DFT results

Calculations on the gas-phase dissociative ionization e⁻ + AlMe3(OMe2) → AlMe3 + Me2O⁺ + 2 e⁻ with PBE0-D3(BJ)//ωB97X-D3(BJ) (remark: not checked against measurements) yield a thermodynamic threshold energy at 0 K of 10.37 eV. With HSE06 (partly with r2SCAN force constants) + T-matrix and Boltzmann transport, we obtain for an As atom occupying a Ga lattice site in 3C-gallium monophosphide (charge +2, defect conc. 1E20 cm-3, w/o free-carrier scattering) (remark: the same calculation in r2SCAN missed its lab check on dopants that give free carriers; the defect's scattering is probably a little low) a drop in κ_lat at room temperature of 24 % and an increase in thermal resistivity at room temperature of 2.7 m K/kW. With B2GP-PLYP-D3(BJ)//ωB97X-D3(BJ), we obtain for the gas-phase dissociative electron attachment e⁻ + P(tBu)Cl2 → PCl2 + tBu⁻ (remark: not checked against measurements) a thermodynamic threshold energy at 0 K of 2.87 eV. Calculations on the gas-phase reaction AlCl3(NMe3) → AlCl3 + NMe3 with CCSD(T)//PBE0-D3(BJ) yield a BDE_298 of 184.8 kJ/mol. With HSE06//r2SCAN+rVV10, we obtain for bare anatase TiO2(101) after fluorine-for-oxygen substitution (5.2 O nm⁻² replaced, F:O exchange ratio 2:1) (1.16 nm^2 surface supercell) a vacuum level shift relative to the unmodified surface, referenced to the electrostatic potential deep in the slab of 2.05 eV. Calculations on Hf3Sb (hafnium antimonide) (I-4, #82) (cell and coordinates from the r²SCAN meta-GGA) with HSE06 + Boltzmann transport with a constant mean free path (remark: not checked against measurements) yield an orbital MR (B ⊥ I, Bλ = 100 T nm, three-axis average) of 2.1 %, an orbital MR (B ⊥ I, Bλ = 1000 T nm, three-axis average) of 50 %, a longitudinal orbital MR (three-axis average, field × mean free path = 100 T nm) of 0.93 % and a longitudinal orbital MR (three-axis average, field × mean free path = 1000 T nm) of 19 %. With LDA on r2SCAN+rVV10 geometries, we obtain for a shorted capacitor of polar (Pca21) ZrO2 (001) between W-ended WN(0001) electrodes (8 cation planes thick, NiAs-type WN strained to fit the film, abrupt single-domain model, polarization counted from cubic fluorite) (remark: not checked against measurements; the electrode is strained by up to 6.8%) a normal component of the electric field within the film (negative if directed against the polarisation) of -0.2 MV/cm. With r2SCAN+rVV10, we obtain for wurtzite AlN containing 50 at.% scandium relative to total cations ((0001) film, 0% epitaxial strain, one Al24Sc24N48 SQS supercell) (remark: this method missed its lab check) a thickness coupling coefficient kt² of 43.9 %. With ωB97M-V//ωB97X-D3(BJ), we obtain for the homogeneous gas-phase protolytic reaction between TaF5 and N2H4 producing Ta(NH2NH)F4 and HF (remark: this method missed its lab check on activation energies; the saddle lies below the separated products) an activation enthalpy at 298 K relative to the separated reactants on the singlet surface of 13.0 kJ/mol. Calculations on an O vacancy near the o-Hf0.5Zr0.5O2(100)/a-Al2O3 interface (site with 2 Al, 1 Hf and 1 Zr neighbors in amorphous Al2O3, 0.0 Å away from interface 1) with HSE (remark: one site in one model; this method missed its lab check) yield a Hubbard U of the defect level, U_eff, with q = 0 as the middle charge state of 0.80 eV and a Hubbard U of the defect level, U_eff, with q = -1 as the middle charge state of 0.44 eV. With transition-state theory on r2SCAN+rVV10, we obtain for Mo(CO)6 adsorbed on methylated amorphous SiO2 with 2.8 Si-CH3/nm² and 1.4 OH/nm² (model of SiOCH) (1.45 nm² supercell, gas pressure 10 Pa) (remark: not checked against measurements; one patch of a glass that a learned potential made; the slab may have a lower form) a log₁₀ of the equilibrium fractional surface coverage of the undissociated molecule at 250 °C, reactions excluded of -8.0. Calculations on a W atom occupying an Al lattice site in ScAl7N8 (scandium aluminum nitride) (Cm, #8) (alloy with ordered site occupancy, 2a crystallographic site with 4 adjacent nitrogen atoms, 1.91 Å away on average) with DD-RSH-CAM yield a photoluminescence linewidth at room temperature for recombination of a conduction-band electron with the defect in charge state +2 of 0.65 eV. With r²SCAN, we obtain for a Ga atom (bonded to 4 O; 2.59 Å from the defect) at interstitial H (charge -1; as H on metal; nearest metals Zn at 1.6 Å, Ga at 2.6 Å, Zn at 2.6 Å, Zn at 3.0 Å and Ga at 3.1 Å) in amorphous Ga-Zn oxide (Ga:Zn = 1:1) (remark: not checked against measurements; a learned potential made the glass; usually not the lowest form at this charge; without the cell's charged background, about 0.2 eV higher per unit of positive charge; with the core hole its sign may differ) a ΔE_B(Ga 1s, initial state) with respect to the pristine-film Ga average of 0.14 eV and a Ga 1s binding energy shift in the initial-state approximation, relative to the same atom without the defect of 0.01 eV. Calculations on the reaction Al* + 3 F* + SiCl4(g) → Al vacancy + AlF2Cl(g) + SiFCl3(g) at a top Al atom (originally bonded to 2 O and 2 F) on F-covered amorphous Al2O3 (7.2 F atoms/nm²) (1.11 nm^2 surface supercell) with rev-vdW-DF2//r2SCAN+rVV10 (remark: r2SCAN+rVV10 missed its lab check on which materials etch; one patch of a glass that a learned potential made; the surface is metastable, as it has a lower form) yield a net reaction energy per atom removed of 2.52 eV. Calculations on randomly distributed O interstitials in rhodium monosilicide (RhSi) (Pnma, #62) (c = 6.0/100 per lattice site) with GGA-PBEsol (remark: many defects may have changed form on relaxing) yield a Fermi-level DOS per atom of 0.34 states/(eV atom). Calculations on Au on a lattice site in diamond-cubic germanium (total magnetic moment 0 μB for q = -1 and 1 μB for q = -2) with r²SCAN (remark: the spin is unsure; one charge would lose its carrier to a band) yield a mass-weighted displacement ΔQ between charge states -1 and -2 of 2.12 amu^½ Å and a max. atomic displacement, -1/-2 of 0.07 Å. Calculations on an In atom occupying a Si lattice site in hafnium(IV) silicate (HfSiO4) (I4_1/amd, #141) with HSE (remark: this charge state isn't settled) yield a nearest-neighbor In-O distance (charge state +3) of 1.95 Å, an In displacement from the ideal lattice site, charge state +3 of 1.68 Å, a nearest-neighbor In-O distance (charge state +2) of 1.92 Å, an In displacement from the ideal lattice site, charge state +2 of 1.41 Å, a nearest-neighbor In-O distance (charge state -1) of 1.94 Å and an In displacement from the ideal lattice site, charge state -1 of 0.00 Å. With r2SCAN on HSE06 geometries, we obtain for a Cr atom occupying a Si lattice site in 4H-carborundum (4H polytype, charge 0, spin 1, on the quasi-cubic site of Si, about C3v symmetry, nucleus: Si with 4 C at 1.88 to 1.89 Å, 5.07 Å from the atom with the most spin) a site spin magnetisation (Voronoi-cell integration) of 0.000 electrons. With r²SCAN, we obtain for an In atom (bonded to 6 O; 3.82 Å from the defect) at interstitial H (charge -1; as a hydroxyl; nearest metals Zn at 2.5 Å, Ga at 2.5 Å, In at 2.7 Å, In at 2.8 Å and Ga at 3.0 Å) in amorphous indium gallium zinc oxide with an atomic ratio of In:Ga:Zn = 3:2:1 (remark: not checked against measurements; a learned potential made the glass; metals trap two of the electrons, and in HSE06 such forms are almost never as stable as charge +1; without the cell's charged background, about 0.2 eV higher per unit of positive charge; with the core hole its sign may differ) a ΔE_B(In 1s, initial state) with respect to the pristine-film In average of 0.06 eV and an In 1s binding energy shift in the initial-state approximation, relative to the same atom without the defect of 0.04 eV. With r2SCAN + one-dimensional multiphonon theory with HSE06 coupling, we obtain for Be on Al's site next to a vacancy of Al in wurtzite AlN (P63mc) (net spin 2 μB at charge +2 and 1 μB at charge +1) (remark: the same atoms are lower as another defect; such values missed their lab check badly, and real capture can be far faster) a hole trapping cross-section at room temperature, direct multiphonon mechanism, trap charge +1 before capture of 1.1e-18 cm². Calculations on the etch step (*Si)2GeF2 + HF(g) + H2O(g) → (*Si)GeF3 + *SiH + H2O(g) (HF breaking the Ge-Si back bond, with H2O as the proton's relay; once the site has reacted with 1 HF) on Si0.5Ge0.5(100) 2×1 with a single H bonded to each dimer atom (initial bond lengths at one Ge site: Ge–F 1.74 and 1.76 Å, Ge–Si 2.39 and 2.39 Å, cell area 1.22 nm²) with RPBE//r2SCAN+rVV10 (remark: not checked against measurements; a better way to the gas may need less; one random arrangement of the alloy) yield an energy change on desorption of the gaseous product of 0.02 eV. With rev-vdW-DF2, we obtain for MoCl5 adsorbed on Mo(110) with an O precoverage of 6.2 nm⁻² (cell cross-section 1.12 nm^2) (remark: this method missed its lab check on clean surfaces; the layer rearranges into a higher form than its reference, and a lower one may exist; it may split as it lands; an adsorbed state may be short-lived) a shift in adsorption energy vs. the clean surface (positive if weaker) of 1.04 eV. Calculations on BH2 adsorbed on the Ru(0001) surface with rev-vdW-DF2 yield a Bader net charge Q_ads of -0.18 e, a work function shift on adsorption at 1 adsorbate per 1.02 nm² of -0.11 eV and a highest harmonic wavenumber of the adsorbate of 1872 1/cm. Calculations on tetragonal (P42/nmc) Hf0.5Zr0.5O2 doped with 12.5 at.% Te (cation basis) (cell and ions relaxed to zero stress, single Hf14Zr14Te4O64 SQS cell) with r²SCAN (remark: not checked against measurements; the tetragonal cell is distorted, and is tetragonal only on average) yield a minimum pseudocubic lattice parameter of 5.130 Å, a median of the three pseudocubic lattice parameters of 5.159 Å and a longest pseudocubic lattice parameter of 5.297 Å.